[SG4] Sn6STe5 (space group P-3m1), at 2 GPa: min. optical phonon freq. at Γ (imag. as negative) = 37.44 cm^-1
[SevenNet-l3i5 (machine-learned potential)] MgZn3S4 (space group C2/m), on the lattice of MgCd3S4: min. optical phonon freq. at Γ (imag. as negative) = -80.75 cm^-1